Crystal; Space group; Functional; Mean Bader basin volume (Cs) [Å³]; Mean Bader basin volume (Si) [Å³]; Mean Bader basin volume (S) [Å³]
Cs2Si2S5; C2/c, monoclinic; r2SCAN+rVV10; 38.6; 5.8; 36.2